{"compound": "H-transfer step from adsorbed Mo(CH2CHCHCH2)3 to the Mo(110) surface, Mo(CH2CHCHCH2)3* → Mo(CH2CHCHCH2)2(CH2CHCHCH)* + H*", "method": "r2SCAN+rVV10//rev-vdW-DF2", "remark": "this method puts whole depositions too far uphill", "reaction energy at infinite separation of the adsorbed species [eV]": -1.37}
{"compound": "Ru(CH2CHCH2)(CH2CHCH)* on Ru(0001)", "method": "rev-vdW-DF2", "Bader net charge Q_ads [e]": -0.59, "adsorption-induced work function shift Δφ for a surface area of 1.02 nm² per adsorbate [eV]": -1.06, "ω_max of the adsorbate (harmonic) [cm-1]": 3074}
{"compound": "SiCl2F2* dissociation to SiClF2* + Cl* on Ni-terminated δ-Ni2Si(100) (cell axes ordered b < a < c)", "method": "harmonic transition-state theory on optB88-vdW//rev-vdW-DF2", "remark": "the same calculation in rev-vdW-DF2 missed its lab check on barriers", "log10 of the forward rate coefficient in s⁻¹ at 200 °C": 9.3, "log10 of the forward rate coefficient in s⁻¹ at 300 °C": 9.8, "log10 of the forward rate coefficient in s⁻¹ at 400 °C": 10.2, "log10 k_b (s⁻¹ per site, unit coverages) at 300 °C": 0.1, "common logarithm of the reaction probability per molecule striking the surface from the gas at 300 °C": -0.6}
{"compound": "Cu native-oxide surrogate, Cu2O(100) with 5.6 bridging OH per square nanometer", "system": "reaction RuCpEt(CO)2 → Ru(C5H5)Et(CO)* + CO (RuCpEt(CO)2 = dicarbonyl(cyclopentadienyl)(ethyl)ruthenium), 1.43 nm² cell, gas at 10 Pa", "method": "transition-state theory on optB88-vdW//r2SCAN+rVV10", "remark": "r2SCAN+rVV10 missed its lab check on sticking probabilities; a lower path may exist; with estimated vibrations", "log10 of the site-normalised net rate (s⁻¹) at 150 °C, parallel reactions not considered": -12.1, "log10 of the site-normalised net rate (s⁻¹) at 250 °C, parallel reactions not considered": -10.2, "log10 of the site-normalised net rate (s⁻¹) at 350 °C, parallel reactions not considered": -8.8, "log10 of the site-normalised net rate (s⁻¹) at 450 °C, parallel reactions not considered": -7.8}
{"compound": "gas-phase reaction Ga(OMe)3 → GaH(OMe)2 + HCHO", "method": "transition-state theory on r2SCAN-D4//PBE0-D3(BJ)", "remark": "not checked against measurements", "log10 of the high-pressure-limit rate constant in s⁻¹ at 200 °C": -4.3, "log10 of the high-pressure-limit rate constant in s⁻¹ at 300 °C": -1.2, "log10 of the high-pressure-limit rate constant in s⁻¹ at 400 °C": 1.0}
{"compound": "2×1-reconstructed Si(100) with each dimer atom terminated by one H", "system": "reaction Si-H* + AlMe2(OiPr) → Si-AlMe(OiPr)* + CH4 (ligand exchange on a hydrogen-ended surface), 1.18 nm² cell", "method": "ωB97M-V//r2SCAN+rVV10", "remark": "not checked against measurements", "precursor-state adsorption energy before reaction (negative = bound) [eV]": -0.63, "E(separated products) − E(separated reactants) [eV]": -0.76, "pre-desorption reaction energy, from separated reactants to adsorbed products [eV]": -1.00, "ΔE_des of the gaseous product [eV]": 0.24}
{"compound": "a-Si3N4 with 4.3 NH2/nm² and 4.3 NH/nm²", "system": "reaction N-H* + Ru(tmm)(CO)3 → N-Ru(CO)3(tmm·H)* (Ru(tmm)(CO)3 = tricarbonyl(trimethylenemethane)ruthenium) at a full inhibitor layer of HCOOH (bound by HCOOH + NH2* → CHO2* + NH3; 4.3 per nm²), 1.16 nm² cell", "method": "rev-vdW-DF2//r2SCAN+rVV10", "remark": "not checked against measurements; its edge-sharing tetrahedra may be unusually reactive; one patch of a glass that a learned potential made; the slab has a lower form", "energy change of reaction from isolated reactants to adsorbed products [eV]": -0.01}
{"compound": "reaction IrCp(CO)* → Ir(CO)* + (Cp)* on Al/Ir-terminated IrAl(110)", "method": "optB88-vdW//rev-vdW-DF2", "remark": "this method puts whole depositions too far uphill", "reaction energy at infinite separation of the adsorbed species [eV]": 0.51}
{"compound": "4H-SiC", "system": "silicon divacancy (VSi–VSi), on the hexagonal site of Si and the quasi-cubic site of Si, net spin 6 μB at charge -2 and 5 μB at charge -3, in a metastable form at charge -2 and -3", "method": "r2SCAN + one-dimensional multiphonon theory with HSE06 coupling", "remark": "the same atoms are lower as another defect; the pair isn't bound at some charges; from an extrapolated curve; such values missed their lab check badly, and real capture can be far faster", "direct nonradiative multiphonon electron capture cross section at T = 300 K, initial charge state -2 [cm²]": 1.6e-19}
{"compound": "wurtzite GaN co-doped with Zn (8.33% of cation sites) and Si (8.33% of cation sites)", "system": "(0001) film at 0% biaxial strain, one quasi-random Ga40Zn4Si4N48 cell", "method": "DFT-LDA", "remark": "not checked against measurements", "static k value perpendicular to the c-axis at fixed strain": 9.99, "static dielectric constant along c at fixed strain": 11.09}
{"compound": "gas-phase reaction InCl(OiPr)2 → InCl(OiPr) + OiPr", "method": "ωB97M(2)//PBE0-D3(BJ)", "remark": "not checked against measurements", "bond dissociation enthalpy at 298 K [kJ mol⁻¹]": 305.0}
{"compound": "the gas-phase reaction AuMe(OH2) → AuMe + H2O", "method": "CCSD(T)//PBE0-D3(BJ)", "bond dissociation enthalpy at 298 K [kJ mol⁻¹]": 62.9}
{"compound": "TiBr4 adsorbed on Si-terminated C49-TiSi2(021) (axes a < c < b)", "method": "rev-vdW-DF2", "remark": "some starts fell apart, so it may be short-lived", "change in zero-point energy upon adsorption [eV]": 0.01, "Bader net charge Q_ads [e]": -0.14, "adsorption-induced work function shift Δφ for a surface area of 1.36 nm² per adsorbate [eV]": 0.12, "ω_max of the adsorbate (harmonic) [cm-1]": 371}
{"compound": "a-In–Ga–Zn–O with cation ratio In:Ga:Zn = 3:1:1", "system": "O atom (bonded to 2 In and 1 Ga at 1.81 to 2.17 Å), defect-free, quenched sample 4", "method": "HSE06 on r2SCAN geometries", "remark": "such values missed their lab check; a learned potential made the glass; the sign means little, as η is near 1", "nuclear quadrupole coupling constant C_Q of ¹⁷O [MHz]": 4.00}
{"compound": "InGaZnO4 with an amorphous structure", "system": "O atom (bonded to 1 In, 1 Ga and 2 Zn; 3.95 Å from the defect) at an O vacancy holding one H (charge +1; as H on metal; the missing O was bonded to 1 In, 1 Ga and 2 Zn; nearest metals Ga at 1.9 Å, Zn at 2.3 Å, Zn at 2.4 Å, In at 2.5 Å and Zn at 3.2 Å)", "method": "r2SCAN meta-GGA", "remark": "not checked against measurements; a learned potential made the glass; without the cell's charged background, about 0.2 eV higher per unit of positive charge; with the core hole its sign may differ", "initial-state oxygen 1s core-electron binding energy minus its mean value in the film without defects [eV]": 0.12, "ΔE_B(O 1s, initial state) with respect to the same site in the defect-free cell [eV]": 0.25}
{"compound": "w-Zn0.67Mg0.33O(0001) capacitor (Ir(111) electrodes, shorted, V = 0)", "system": "8 cation planes thick, ordered alloy with zigzag chains of the rarer cation, fcc Ir strained to fit the film, abrupt single-domain model, planes counted from the interface that the polarization points away from", "method": "r2SCAN+rVV10", "remark": "not checked against measurements", "average cation charge from Bader analysis in cation layer 7 [e]": 1.40, "average cation charge from Bader analysis in cation layer 8 [e]": 1.28}